DFT results

initially bare Ge(100), with buckled dimers (p(2×2)), then modified (added HCl: 3.1 per nm²), recoil ejection of Cl from the surface, kick along the outward normal to the Cl atom, which has 1 Cl-Ge bond to the surface and is outermost, 1.28 nm² cell at 0 K by DFT-r2SCAN (remark: on a coarse k-mesh that may miss the band edges) => theoretical band gap of the slab (before the kick) 1.42 eV
hydroxylated monoclinic HfO2(001), with 7.6 bridging OH per nm², then modified (added HCl: 0.9 per nm²), recoil ejection of Cl from the surface, outermost Cl atom with 1 Cl-Hf bond to the surface, recoil along the outward surface normal, 1.06 nm² cell, 0 K by DFT-r2SCAN (remark: on a coarse k-mesh that may miss the band edges) => theoretical band gap of the slab (before the kick) 4.77 eV
initially bare amorphous InGaZnO$_4$ surface modified by 7.7 added HCl per nm², recoil ejection of ZnCl from the surface, ZnCl with its bridging ligands kicked collectively along the outward normal, 1 Zn–O + 2 Zn–Cl + 1 Cl–Zn bonds to the surface, Zn depth 0.91 Å below the top atom, cell area 1.16 nm², 0 K by DFT-r2SCAN (remark: a learned potential made the glass; on a coarse k-mesh that may miss the band edges) => theoretical band gap of the slab (before the kick) 2.36 eV
bare anatase TiO2(101), recoil ejection of O from the surface, kicked atom O, the highest in the slab, with 2 O-Ti bonds to the surface, launched at 25° to the outward surface normal, azimuth random among open directions, cell area 1.16 nm², 0 K by DFT-r2SCAN (remark: on a coarse k-mesh that may miss the band edges) => theoretical band gap of the slab (before the kick) 2.86 eV